With PBEsol + Boltzmann transport with a constant mean free path, we obtain for A15 Mo$_3$Os (cell and coordinates from the r²SCAN meta-GGA) (remark: not checked against measurements) an orbital MR (B ⊥ I, Bλ = 100 T nm, three-axis average) of 3.6 %, an orbital MR (B ⊥ I, Bλ = 1000 T nm, three-axis average) of 78 %, an orbital Δρ/ρ (B ∥ I, three-axis average, Bℓ = 100 T nm) of 1.3 % and an orbital Δρ/ρ (B ∥ I, three-axis average, Bℓ = 1000 T nm) of 19 %.

Calculations on C14 ZrOs$_2$ (cell and coordinates from the r²SCAN meta-GGA) with r2SCAN + Boltzmann transport with a constant mean free path (remark: not checked against measurements) yield an orbital MR (B ⊥ I, Bλ = 100 T nm, three-axis average) of 2.7 %, an orbital MR (B ⊥ I, Bλ = 1000 T nm, three-axis average) of 73 %, an orbital Δρ/ρ (B ∥ I, three-axis average, Bℓ = 100 T nm) of 1.4 % and an orbital Δρ/ρ (B ∥ I, three-axis average, Bℓ = 1000 T nm) of 28 %.

Calculations on BaTl2 in P63/mmc (r2SCAN structure) with r2SCAN with spin–orbit coupling + Boltzmann transport with a constant mean free path (remark: not checked against measurements) yield an orbital MR (B ⊥ I, Bλ = 100 T nm, three-axis average) of 6.5 %, an orbital MR (B ⊥ I, Bλ = 1000 T nm, three-axis average) of 210 %, an orbital Δρ/ρ (B ∥ I, three-axis average, Bℓ = 100 T nm) of 1.7 % and an orbital Δρ/ρ (B ∥ I, three-axis average, Bℓ = 1000 T nm) of 27 %.

Calculations on LaCu2Ge2 in I4/mmm (r2SCAN structure) with PBEsol + Boltzmann transport with a constant mean free path (remark: not checked against measurements) yield an orbital MR (B ⊥ I, Bλ = 100 T nm, three-axis average) of 1.0 %, an orbital MR (B ⊥ I, Bλ = 1000 T nm, three-axis average) of 29 %, an orbital Δρ/ρ (B ∥ I, three-axis average, Bℓ = 100 T nm) of 0.60 % and an orbital Δρ/ρ (B ∥ I, three-axis average, Bℓ = 1000 T nm) of 19 %.

With r2SCAN with spin–orbit coupling + Boltzmann transport with a constant mean free path, we obtain for Ni5Ge3 in C2/c (r2SCAN structure, axes c < b < a) (remark: not checked against measurements) an orbital MR (B ⊥ I, Bλ = 100 T nm, three-axis average) of 3.9 %, an orbital MR (B ⊥ I, Bλ = 1000 T nm, three-axis average) of 87 %, an orbital Δρ/ρ (B ∥ I, three-axis average, Bℓ = 100 T nm) of 2.0 % and an orbital Δρ/ρ (B ∥ I, three-axis average, Bℓ = 1000 T nm) of 35 %.

Calculations on tetragonal Pd$_5$HgAs in P4/mmm (cell and coordinates from the r²SCAN meta-GGA) with LAK + Boltzmann transport with a constant mean free path (remark: not checked against measurements) yield an orbital MR (B ⊥ I, Bλ = 100 T nm, three-axis average) of 1.8 %, an orbital MR (B ⊥ I, Bλ = 1000 T nm, three-axis average) of 43 %, an orbital Δρ/ρ (B ∥ I, three-axis average, Bℓ = 100 T nm) of 0.76 % and an orbital Δρ/ρ (B ∥ I, three-axis average, Bℓ = 1000 T nm) of 17 %.

Calculations on Ta2Si in I4/mcm (r2SCAN structure) with HSE06 + Boltzmann transport with a constant mean free path (remark: not checked against measurements) yield an orbital MR (B ⊥ I, Bλ = 100 T nm, three-axis average) of 2.2 %, an orbital MR (B ⊥ I, Bλ = 1000 T nm, three-axis average) of 58 %, an orbital Δρ/ρ (B ∥ I, three-axis average, Bℓ = 100 T nm) of 1.2 % and an orbital Δρ/ρ (B ∥ I, three-axis average, Bℓ = 1000 T nm) of 20 %.

With PBEsol + Boltzmann transport with a constant mean free path, we obtain for cubic AgAuCd$_2$ in Fm-3m (cell and coordinates from the r²SCAN meta-GGA) (remark: not checked against measurements; the lattice has imaginary phonons at 295 K in one or more functionals) an orbital MR (B ⊥ I, Bλ = 100 T nm, three-axis average) of 0.63 %, an orbital MR (B ⊥ I, Bλ = 1000 T nm, three-axis average) of 22 %, an orbital Δρ/ρ (B ∥ I, three-axis average, Bℓ = 100 T nm) of 0.38 % and an orbital Δρ/ρ (B ∥ I, three-axis average, Bℓ = 1000 T nm) of 13 %.